Relaxed structures from a DFT study of the gas-phase ligand exchange WH3F3 + SiH4 → WH4F2 + SiH3F

They can include metastable forms and fragments. Learned potentials proposed many of the starting structures.

The products' complex (3 F, 7 H, 1 Si and 1 W atoms, singlet), relaxed in ωB97X-D3(BJ):
12
pbc="F F F"
W 1.227 -0.33 0.135
F 0.723 -1.714 -0.936
F -1.031 -0.399 0.731
F 1.237 1.042 1.333
H 2.432 0.273 -0.872
H 1.401 -1.461 1.465
H 2.8 -0.862 0.425
Si -2.09 0.51 -0.162
H -3.396 0.225 0.472
H -2.041 0.018 -1.549
H 0.444 0.775 -1.036
H -1.707 1.923 -0.004
